First-principles data

AlGa3N2P2 in Cmm2, orthorhombic was studied in revTPSS (remark: doubtful: it includes the strain energy of another functional's geometry), where its E_form equals -0.34 eV per atom. NaHTe in C2, monoclinic was studied in DFT-PBEsol, where its E_form equals -0.34 eV per atom.